First-principles data

1. vacancy-ordered double perovskite Cs2PtI6: r2SCAN lowest optical phonon at the zone centre (negative if imaginary) 25.37 cm⁻¹, birefringence (extraordinary less ordinary index) 0.000
2. trigonal Cu2ClBr (P3m1): SevenNet-l3i5 (machine-learned potential) lowest optical phonon at the zone centre (negative if imaginary) 32.91 cm⁻¹
3. NaLiHgTe2 (P-4m2): PBEsol lowest optical phonon at the zone centre (negative if imaginary) 31.06 cm⁻¹
4. RuIr (P4/mmm), +0.75% shear strain between [001] and [110]: revPBE lowest optical phonon at the zone centre (negative if imaginary) 135.6 cm⁻¹
5. tetragonal Lu4Sb2O (I4/mmm): MACE-MPA-0 (machine-learned potential) (remark: doubtful: it relaxed to a cell whose proportions differ from the given one's by over 8%) lowest optical phonon at the zone centre (negative if imaginary) -111.1 cm⁻¹
6. hexagonal KMgBO3 (P63/mmc): PBEsol lowest optical phonon at the zone centre (negative if imaginary) 123.3 cm⁻¹, mean electronic relative permittivity 2.880, long-wavelength refractive index (mean over directions) 1.697, birefringence (extraordinary less ordinary index) -0.074
7. hexagonal W9Zr (P-6m2): PET-MAD-S 1.6 (machine-learned potential) lowest optical phonon at the zone centre (negative if imaginary) -43.81 cm⁻¹
8. trigonal Cd2SeTe (P3m1): PBEsol lowest optical phonon at the zone centre (negative if imaginary) 31.17 cm⁻¹